DFT results

| compound | symmetry | case | functional | remark | ionization energy [eV] |
|---|---|---|---|---|---|
| trigonal Hg₂K₂AsSb | P3m1 | (11-20) face, 7.0 Å slab | r2SCAN+D4 | - | 4.00 |
| LiKS | - | (100) thin film, approx. thickness 13 Å, Cs instead of the outermost K | DFT (LDA) | - | 3.43 |
| monoclinic SnInI₃ | C2/m | (110) face, 8.6 Å slab | DFT (LDA) | - | 5.82 |
| orthorhombic PbKF₂Br | Cmcm | (100) face, 11.9 Å slab | DFT-HSE06 | - | 6.98 |
| Rb4GaI5 | I4 | (100) surface, 22.5 Å film | rev-vdW-DF2 | - | 5.18 |
| orthorhombic In₂AgSbTe₂ | Cmc2₁ | (010) face, 11.8 Å slab | HISS | - | 5.35 |
| KTlCl2 | Fm-3m | (110) surface, 10.6 Å film | TASK | - | 6.03 |
| cubic ruthenium diselenide | - | (001) face, 9.0 Å slab | AM05 | - | 4.76 |
| monoclinic Pb₂HgBr₄ | C2/m | (001) face, 21.7 Å slab | r2SCAN+rVV10 | - | 6.53 |
| tetragonal MgK₂GeSe₄ | I-42m | (100) face, 11.9 Å slab | DFT-PBEsol | - | 5.79 |
| orthorhombic AlIn₂As₃ | Imm2 | (010) face, 12.6 Å slab | DFT (LDA) | - | 5.13 |
| half-Heusler LiZnAs | F-43m | (110) surface, 12.5 Å film | HISS+SOC | - | 4.56 |
| cubic MnTiF₆ (manganese fluorotitanate) | Fm-3m | (001) face, 7.9 Å slab | DFT-PBEsol | - | 6.53 |
| rhombohedral Ga₄BAs₃Sb₂ | R3m | (11-20) face, 4.0 Å slab | HISS | - | 5.75 |
| tetragonal Rb₅Cl₄I | I4/mmm | (110) face, 10.1 Å slab | WC | - | 5.29 |
| tetragonal WZrO₄ | I4₁/amd | (110) face, 3.5 Å slab | DFT-HSE06 | - | 3.71 |
| ZrS2Br2 | - | neutral S vacancy (site 2 of 2) in a sheet, 30-atom cell | r2SCAN+D3(BJ)-ATM | doubtful | 6.40 |
| CuBiSeTe | R-3m | sheet, 2 layers | r2SCAN+D3(BJ) | - | 5.13 |
| Sc2S2Se | Immm | (100) surface, 11.1 Å film | DFT-PBEsol | - | 5.11 |
| Pt2S3Se | - | sheet | DFT-HSE06 | - | 6.65 |
| monoclinic AuAgK₂S₂ | C2/m | (100) face, 12.1 Å slab | TASK | - | 3.84 |
| orthorhombic ZnSiO₃ (zinc metasilicate) | Pnc2 | (010) face, 10.8 Å slab | DFT-HSE06 | - | 7.79 |
| monoclinic CdSr₂TeO₆ | C2/m | (010) face, 8.6 Å slab | mBEEF | - | 6.42 |
| monoclinic ZnWO₄ (zinc tungsten oxide) | P2₁/c | (010) face, 7.0 Å slab | DFT-r2SCAN | - | 7.60 |